* hafnium monosilicide (HfSi) (F-43m): HSE06+D3 magnetic moment 0.00 μB/atom